Calculated properties

HSE06 on r2SCAN geometries gives a Ga atom (neighbours O at 1.86, 1.88 and 1.89 Å; nearest metal Ga at 3.05 Å; 1.75 Å from the defect) with the most spin in its sphere at an O vacancy (charge +1; the missing O was bonded to 1 In and 2 Ga; nearest metals Ga at 1.8 Å, Ga at 1.9 Å, In at 2.0 Å, Ga at 3.0 Å and Ga at 3.3 Å) in a-InGaO (In:Ga = 1:2) (remark: a learned potential made the glass; this form is never the stable one in HSE06) a net s spin on the atom (in its PAW sphere) of 0.100 electrons, a net p spin on the atom (in its PAW sphere) of 0.085 electrons and a net d spin on the atom (in its PAW sphere) of 0.011 electrons.
HSE06 on r2SCAN geometries gives an O atom (neighbours Ga at 1.82 Å (which has 4 O), Zn at 1.89 Å (4 O), Zn at 1.90 Å (4 O); 2.8 Å from the defect) at an O vacancy (charge +1; the missing O was bonded to 2 Ga and 2 Zn; nearest metals Zn at 1.6 Å, Ga at 1.8 Å, Ga at 2.3 Å, Zn at 2.4 Å and Ga at 3.4 Å) in amorphous In-Ga-Zn-O (In:Ga:Zn = 1:3:2) (remark: a learned potential made the glass; this form is never the stable one in HSE06) a net s spin on the atom (in its PAW sphere) of 0.005 electrons and a net p spin on the atom (in its PAW sphere) of 0.054 electrons.
LAK on r2SCAN geometries gives an In atom (neighbours O at 2.07, 2.10, 2.11, 2.12 and 2.24 Å; nearest metal Ga at 2.84 Å; 5.09 Å from the defect) at an O vacancy (charge +1; the missing O was bonded to 1 In and 2 Ga; nearest metals In at 1.8 Å, Ga at 1.8 Å, Ga at 2.8 Å, Ga at 3.2 Å and Zn at 3.6 Å) in low-density amorphous InGaZnO4 (4.75 g/cm³) (remark: a learned potential made the glass; this form is never the stable one in HSE06) a net s spin on the atom (in its PAW sphere) of 0.007 electrons, a net p spin on the atom (in its PAW sphere) of 0.006 electrons and a net d spin on the atom (in its PAW sphere) of 0.001 electrons.
r2SCAN meta-GGA gives an In atom (neighbours O at 2.13, 2.13, 2.17, 2.21, 2.23 and 2.45 Å; nearest metal In at 3.13 Å; 2.57 Å from the defect) at interstitial H (charge 0; as H on metal; nearest metals Zn at 1.8 Å, Zn at 1.9 Å, Zn at 2.4 Å, In at 2.6 Å and In at 2.9 Å) in amorphous In-Zn oxide (In:Zn = 2:1) (remark: a learned potential made the glass; the structure isn't a minimum in HSE06; this form is never the stable one in HSE06) a net s spin on the atom (in its PAW sphere) of -0.002 electrons, a net p spin on the atom (in its PAW sphere) of -0.001 electrons and a net d spin on the atom (in its PAW sphere) of 0.001 electrons.
LAK on r2SCAN geometries predicts that an O atom (neighbours Ga at 1.88 Å (which has 4 O), Ga at 1.95 Å (4 O), In at 2.29 Å (7 O), In at 2.58 Å (5 O); 3.02 Å from the defect) at an O vacancy holding one H (charge 0; as H on metal; the missing O was bonded to 1 In and 2 Ga; nearest metals Ga at 1.9 Å, In at 2.1 Å, Ga at 2.1 Å, Ga at 3.1 Å and Ga at 3.6 Å) in a-InGaO (In:Ga = 1:5) (remark: a learned potential made the glass; this form is never the stable one in HSE06) has a net s spin on the atom (in its PAW sphere) of 0.012 electrons and a net p spin on the atom (in its PAW sphere) of 0.086 electrons.
LAK on r2SCAN geometries gives a Ga atom (neighbours O at 1.85, 1.87 and 1.90 Å; nearest metal Zn at 2.98 Å; 1.88 Å from the defect) with the most spin in its sphere at an O vacancy (charge +1; the missing O was bonded to 3 Ga; nearest metals Ga at 1.9 Å, Ga at 2.3 Å, Zn at 2.8 Å, Ga at 3.0 Å and Zn at 3.4 Å) in a-GaZnO (Ga:Zn = 1:1) (remark: a learned potential made the glass; this form is never the stable one in HSE06) a net s spin on the atom (in its PAW sphere) of 0.146 electrons, a net p spin on the atom (in its PAW sphere) of 0.112 electrons and a net d spin on the atom (in its PAW sphere) of 0.001 electrons.
HSE06 on r2SCAN geometries gives a Zn atom (neighbours O at 1.94, 1.95, 1.98 and 2.04 Å; nearest metal Zn at 2.76 Å; 2.41 Å from the defect) at interstitial H (charge 0; as H on metal; nearest metals Zn at 1.8 Å, Zn at 2.3 Å, Zn at 2.4 Å, Ga at 2.7 Å and Ga at 2.8 Å) in amorphous Ga-Zn oxide (Ga:Zn = 1:2) (remark: a learned potential made the glass; the structure isn't a minimum in HSE06; this form is never the stable one in HSE06) a net s spin on the atom (in its PAW sphere) of -0.002 electrons, a net p spin on the atom (in its PAW sphere) of -0.002 electrons and a net d spin on the atom (in its PAW sphere) of 0.006 electrons.
HSE06 on r2SCAN geometries gives an H atom (neighbours Ga at 1.55 Å (which has 3 O), Ga at 2.18 Å (3 O); nearest O at 2.46 and 2.74 Å) at an O vacancy holding one H (charge 0; as H on metal; the missing O was bonded to 3 Ga; nearest metals Ga at 1.7 Å, Ga at 1.8 Å, Ga at 2.0 Å, Ga at 3.2 Å and Ga at 3.5 Å) in amorphous Ga-Zn oxide (Ga:Zn = 5:1) (remark: a learned potential made the glass; this form is never the stable one in HSE06) a net s spin on the atom (in its PAW sphere) of 0.027 electrons.
r2SCAN meta-GGA predicts that an In atom (neighbours O at 2.07, 2.09, 2.09, 2.17 and 2.42 Å; nearest metal Zn at 2.88 Å; 4.97 Å from the defect) at an O vacancy (charge +1; the missing O was bonded to 1 In and 3 Zn; nearest metals In at 1.8 Å, Zn at 1.9 Å, Zn at 2.2 Å, Zn at 2.6 Å and Zn at 3.3 Å) in a-InZnO (In:Zn = 1:1) (remark: a learned potential made the glass; it may ionize in a larger cell; this form is never the stable one in HSE06) has a net s spin on the atom (in its PAW sphere) of 0.003 electrons, a net p spin on the atom (in its PAW sphere) of 0.001 electrons and a net d spin on the atom (in its PAW sphere) of 0.001 electrons.
HSE06 on r2SCAN geometries predicts that an O atom (neighbours In at 2.07 Å (which has 3 O), Zn at 2.08 Å (4 O), Zn at 2.12 Å (4 O), In at 2.22 Å (6 O); 3.11 Å from the defect) at an O vacancy (charge +1; the missing O was bonded to 1 In and 3 Zn; nearest metals In at 1.6 Å, Zn at 2.0 Å, Zn at 2.2 Å, Zn at 2.6 Å and Zn at 3.0 Å) in amorphous In-Ga-Zn-O (In:Ga:Zn = 5:1:6) (remark: a learned potential made the glass; this form is never the stable one in HSE06) has a net s spin on the atom (in its PAW sphere) of 0.006 electrons and a net p spin on the atom (in its PAW sphere) of 0.085 electrons.
LAK on r2SCAN geometries gives an In atom (neighbours O at 2.03, 2.08, 2.08 and 2.08 Å; nearest metal Zn at 3.02 Å; 2.51 Å from the defect) at an O vacancy holding one H (charge 0; as H on metal; the missing O was bonded to 3 In and 1 Ga; nearest metals In at 1.8 Å, In at 1.9 Å, In at 2.5 Å, In at 3.3 Å and In at 3.4 Å) in amorphous In-Ga-Zn-O (In:Ga:Zn = 4:1:1) (remark: a learned potential made the glass; it may ionize in a larger cell; this form is never the stable one in HSE06) a net s spin on the atom (in its PAW sphere) of 0.001 electrons, a net p spin on the atom (in its PAW sphere) of -0.002 electrons and a net d spin on the atom (in its PAW sphere) of 0.000 electrons.
r2SCAN meta-GGA gives an In atom (neighbours O at 2.04, 2.12, 2.20 and 2.27 Å; nearest metal Zn at 2.99 Å; 2.3 Å from the defect) with the most spin in its sphere at an O vacancy (charge +1; the missing O was bonded to 1 In and 2 Zn; nearest metals Zn at 2.0 Å, Zn at 2.3 Å, In at 2.3 Å, Ga at 3.3 Å and Ga at 3.5 Å) in amorphous In-Ga-Zn-O (In:Ga:Zn = 1:1:2) (remark: a learned potential made the glass; it may ionize in a larger cell; this form is never the stable one in HSE06) a net s spin on the atom (in its PAW sphere) of 0.072 electrons, a net p spin on the atom (in its PAW sphere) of 0.033 electrons and a net d spin on the atom (in its PAW sphere) of 0.006 electrons.
LAK on r2SCAN geometries gives an O atom (neighbours Zn at 1.94 Å (which has 4 O), Zn at 1.94 Å (3 O), In at 2.28 Å (5 O), In at 2.35 Å (6 O); 2.55 Å from the defect) at an O vacancy (charge +1; the missing O was bonded to 4 Zn; nearest metals Zn at 1.9 Å, Zn at 1.9 Å, Zn at 2.0 Å, Zn at 2.4 Å and Zn at 3.4 Å) in a-InZnO (In:Zn = 1:2) (remark: a learned potential made the glass; it may ionize in a larger cell; this form is never the stable one in HSE06) a net s spin on the atom (in its PAW sphere) of 0.005 electrons and a net p spin on the atom (in its PAW sphere) of 0.051 electrons.
r2SCAN meta-GGA gives a Zn atom (neighbours O at 1.87, 1.94 and 2.02 Å; nearest metal Zn at 2.65 Å; 2.05 Å from the defect) at an O vacancy (charge +1; the missing O was bonded to 1 Ga and 3 Zn; nearest metals Zn at 1.4 Å, Zn at 2.1 Å, Zn at 2.2 Å, Ga at 2.3 Å and Zn at 3.4 Å) in amorphous Ga-Zn oxide (Ga:Zn = 1:5) (remark: a learned potential made the glass; this form is never the stable one in HSE06) a net s spin on the atom (in its PAW sphere) of 0.039 electrons, a net p spin on the atom (in its PAW sphere) of 0.053 electrons and a net d spin on the atom (in its PAW sphere) of 0.012 electrons.
r2SCAN meta-GGA predicts that an O atom (neighbours In at 2.12 Å (which has 5 O), In at 2.21 Å (4 O), In at 2.23 Å (6 O), In at 2.24 Å (6 O); 2.43 Å from the defect) at an O vacancy holding one H (charge 0; as H on metal; the missing O was bonded to 2 In, 1 Ga and 1 Zn; nearest metals In at 2.0 Å, In at 2.1 Å, In at 2.5 Å, Zn at 2.6 Å and Ga at 3.2 Å) in amorphous In-Ga-Zn-O (In:Ga:Zn = 3:1:1) (remark: a learned potential made the glass; this form is never the stable one in HSE06) has a net s spin on the atom (in its PAW sphere) of 0.007 electrons and a net p spin on the atom (in its PAW sphere) of 0.068 electrons.
LAK on r2SCAN geometries gives an In atom (neighbours O at 2.08, 2.12, 2.19, 2.29 and 2.40 Å; nearest metal Zn at 3.35 Å; 4.86 Å from the defect) at an O vacancy (charge +1; the missing O was bonded to 1 Ga and 3 Zn; nearest metals Ga at 1.8 Å, Zn at 1.9 Å, Zn at 2.4 Å, Zn at 2.4 Å and Zn at 3.3 Å) in amorphous In-Ga-Zn-O (In:Ga:Zn = 2:1:3) (remark: a learned potential made the glass; it may ionize in a larger cell; this form is never the stable one in HSE06) a net s spin on the atom (in its PAW sphere) of 0.003 electrons, a net p spin on the atom (in its PAW sphere) of 0.002 electrons and a net d spin on the atom (in its PAW sphere) of 0.001 electrons.